r2SCAN with HSE06 band edges run on CsOH·2H2O (Pca21), interstitial Cs, in the growth that favours it most finished: formation energy with Fermi level at valence band top (charge +1) = -1.74 eV, formation energy with Fermi level at valence band top (charge 0) = 4.57 eV, formation energy with Fermi level at valence band top (charge -1) = 11.81 eV
r2SCAN+rVV10 with HSE06 band edges run on monoclinic SiSe₂ (P2₁/c), B dopant on a Si site, Wyck. 4e, frac. coords 0.16 0.15 0.28, defect's lowest-energy growth limit (remark: further charges may be stable) finished: formation energy with Fermi level at valence band top (charge 0) = 0.63 eV, formation energy with Fermi level at valence band top (charge -1) = 1.70 eV
r2SCAN with HSE06 band edges run on triclinic CaMgP₂O₇ (P1̄), Ca monovacancy, at the defect's most favorable μ limit finished: formation energy with Fermi level at valence band top (charge +2) = 3.47 eV, formation energy with Fermi level at valence band top (charge -1) = 4.55 eV, formation energy with Fermi level at valence band top (charge -2) = 6.93 eV
r2SCAN with HSE06 band edges run on cubic Ga₈SbAs₇ (F4̄3m), Sb-on-As antisite defect, 4b lattice site, (x, y, z) = (0.5, 0.5, 0.5), growth limit where this defect forms most easily finished: formation energy with Fermi level at valence band top (charge 0) = 0.13 eV
r2SCAN with HSE06 band edges run on trigonal Pb₂(BO₃)Br (P321), O self-interstitial, at the defect's most favorable μ limit (remark: further charges may be stable) finished: formation energy with Fermi level at valence band top (charge 0) = 2.63 eV, formation energy with Fermi level at valence band top (charge -1) = 3.85 eV, formation energy with Fermi level at valence band top (charge -2) = 5.23 eV
r2SCAN with HSE06 band edges run on orthorhombic YSi₃N₅ (P2₁2₁2₁), Mg dopant on an Y site, at the defect's most favorable μ limit (remark: further charges may be stable) finished: formation energy with Fermi level at valence band top (charge 0) = 2.82 eV, formation energy with Fermi level at valence band top (charge -1) = 4.10 eV
r2SCAN+rVV10 with HSE06 band edges run on β-GeSe₂, Sb dopant on a Ge site, Wyck. 4e, frac. coords 0.16 0.5 0.3, defect's lowest-energy growth limit finished: formation energy with Fermi level at valence band top (charge +1) = -0.07 eV, formation energy with Fermi level at valence band top (charge 0) = 0.95 eV, formation energy with Fermi level at valence band top (charge -1) = 2.46 eV
r2SCAN with HSE06 band edges run on rhombohedral LiNbO₃ (R3c), In dopant on a Li site, at the defect's most favorable μ limit (remark: further charges may be stable) finished: formation energy with Fermi level at valence band top (charge +2) = -6.68 eV, formation energy with Fermi level at valence band top (charge +1) = -2.26 eV
r2SCAN with HSE06 band edges run on trigonal Ag₂GaAlO₄ (P3̄m1), Ga-on-Ag antisite defect, Δμ from equilibrium with the host's decomposition products (remark: further charges may be stable) finished: formation energy with Fermi level at valence band top (charge +2) = 1.51 eV, formation energy with Fermi level at valence band top (charge +1) = 2.50 eV, formation energy with Fermi level at valence band top (charge 0) = 3.73 eV
r2SCAN with HSE06 band edges run on zincite (ZnO), C dopant on an O site, at the defect's most favorable μ limit finished: formation energy with Fermi level at valence band top (charge +4) = 0.21 eV, formation energy with Fermi level at valence band top (charge +3) = 0.65 eV, formation energy with Fermi level at valence band top (charge +1) = 2.91 eV, formation energy with Fermi level at valence band top (charge 0) = 4.27 eV, formation energy with Fermi level at valence band top (charge -1) = 6.47 eV, formation energy with Fermi level at valence band top (charge -2) = 9.67 eV
r2SCAN with HSE06 band edges run on orthorhombic CaB₄S₇ (Pmn2₁), B monovacancy, 4b lattice site, (x, y, z) = (0.25, 0.17, 0.39), growth limit where this defect forms most easily (remark: further charges may be stable) finished: formation energy with Fermi level at valence band top (charge +3) = 0.27 eV, formation energy with Fermi level at valence band top (charge +2) = 0.49 eV, formation energy with Fermi level at valence band top (charge +1) = 1.18 eV, formation energy with Fermi level at valence band top (charge 0) = 2.32 eV, formation energy with Fermi level at valence band top (charge -1) = 3.28 eV, formation energy with Fermi level at valence band top (charge -2) = 4.99 eV
r2SCAN with HSE06 band edges run on α-Li₂O, vanadium dopant on a Li site, at the defect's most favorable μ limit finished: formation energy with Fermi level at valence band top (charge -2) = 17.21 eV
r2SCAN+rVV10 with HSE06 band edges run on orthorhombic CuHgSeBr (Pmma), Hg-on-Cu antisite defect, Δμ from equilibrium with the host's decomposition products (remark: further charges may be stable) finished: formation energy with Fermi level at valence band top (charge +1) = -0.32 eV, formation energy with Fermi level at valence band top (charge -1) = 2.14 eV
r2SCAN+rVV10 with HSE06 band edges run on rhombohedral MgZnTeSe (R3m), Li dopant on a Mg site, at the defect's most favorable μ limit finished: formation energy with Fermi level at valence band top (charge 0) = 0.88 eV, formation energy with Fermi level at valence band top (charge -1) = 0.99 eV
r2SCAN+rVV10 with HSE06 band edges run on α-BeI₂ (Ibam), Ga dopant on a Be site, Δμ from equilibrium with the host's decomposition products finished: formation energy with Fermi level at valence band top (charge +1) = -0.59 eV, formation energy with Fermi level at valence band top (charge 0) = 1.52 eV, formation energy with Fermi level at valence band top (charge -1) = 3.84 eV
r2SCAN+rVV10 with HSE06 band edges run on β-GeS2 (P21/c), N on S's site, site 4e at 0.07 0.17 0.6, in the growth that favours it most finished: formation energy with Fermi level at valence band top (charge +3) = 1.81 eV, formation energy with Fermi level at valence band top (charge +2) = 2.77 eV, formation energy with Fermi level at valence band top (charge 0) = 2.91 eV, formation energy with Fermi level at valence band top (charge -1) = 4.27 eV
r2SCAN with HSE06 band edges run on orthorhombic Y₃O₄Br (Cmcm), Y self-interstitial, at the defect's most favorable μ limit finished: formation energy with Fermi level at valence band top (charge +3) = -9.24 eV, formation energy with Fermi level at valence band top (charge +2) = -4.93 eV, formation energy with Fermi level at valence band top (charge +1) = -0.39 eV, formation energy with Fermi level at valence band top (charge 0) = 5.10 eV, formation energy with Fermi level at valence band top (charge -1) = 11.05 eV
r2SCAN with HSE06 band edges run on monoclinic Cu₂MgSiSe₃S (Cm), S monovacancy, at the defect's most favorable μ limit finished: formation energy with Fermi level at valence band top (charge +2) = 1.05 eV, formation energy with Fermi level at valence band top (charge +1) = 2.00 eV, formation energy with Fermi level at valence band top (charge 0) = 2.34 eV
r2SCAN with HSE06 band edges run on monoclinic ScGa₇N₈ (Cm), Sc monovacancy, at the defect's most favorable μ limit finished: formation energy with Fermi level at valence band top (charge +3) = 2.89 eV, formation energy with Fermi level at valence band top (charge +2) = 4.05 eV, formation energy with Fermi level at valence band top (charge 0) = 5.94 eV, formation energy with Fermi level at valence band top (charge -1) = 7.79 eV, formation energy with Fermi level at valence band top (charge -2) = 10.01 eV, formation energy with Fermi level at valence band top (charge -3) = 12.66 eV
r2SCAN with HSE06 band edges run on monoclinic RbIn₅S₈ (C2/m), F dopant on a S site, 4i, frac. coords. 0.33 0 0.02, growth conditions minimizing the defect's E_form (remark: further charges may be stable) finished: formation energy with Fermi level at valence band top (charge +1) = -1.33 eV, formation energy with Fermi level at valence band top (charge -1) = 3.52 eV
r2SCAN with HSE06 band edges run on Sb2(SO4)3 (P21/c), O vacancy, site 4e at 0.21 0.06 0.07, in the growth that favours it most (remark: further charges may be stable) finished: formation energy with Fermi level at valence band top (charge +2) = -2.96 eV, formation energy with Fermi level at valence band top (charge +1) = -0.63 eV, formation energy with Fermi level at valence band top (charge 0) = 0.78 eV
r2SCAN+rVV10 with HSE06 band edges run on Ba2GeSb4S10 (P42/mbc), Ge on Sb's site, site 8h at 0.13 0.41 0, in the growth that favours it most finished: formation energy with Fermi level at valence band top (charge +1) = 0.23 eV, formation energy with Fermi level at valence band top (charge 0) = 0.77 eV, formation energy with Fermi level at valence band top (charge -1) = 1.33 eV
r2SCAN+rVV10 with HSE06 band edges run on cubic GaAl₃Sb₄ (P4̄3m), Pr dopant on a Ga site, at the defect's most favorable μ limit finished: formation energy with Fermi level at valence band top (charge +2) = 3.33 eV, formation energy with Fermi level at valence band top (charge +1) = 2.75 eV, formation energy with Fermi level at valence band top (charge 0) = 2.52 eV, formation energy with Fermi level at valence band top (charge -1) = 3.98 eV
r2SCAN+rVV10 with HSE06 band edges run on monoclinic GeSi₂As₃ (C2/m), Sn dopant on an As site, 4i, frac. coords. 0.34 0 0.95, growth conditions minimizing the defect's E_form finished: formation energy with Fermi level at valence band top (charge 0) = 1.35 eV, formation energy with Fermi level at valence band top (charge -1) = 1.41 eV